At the r2SCAN+rVV10 level, single Cl atom on free-standing h-BN (monolayer), four-atom vacancy of one N and its three neighbours, 6 rim atoms → O (at the point of landing) shows an ω_max of the guest (harmonic, fixed sheet) of 106 cm⁻¹.
At the r2SCAN+rVV10 level, one F atom on free-standing monolayer 1H-WSe2 with one Se vacancy in the upper face (at the transition state for passing through) (remark: bonds of the sheet break open) shows an ω_max of the guest (harmonic, fixed sheet) of 521 cm⁻¹ and a 2nd largest harmonic wavenumber from the guest-only partial Hessian (sheet frozen) of 302 cm⁻¹.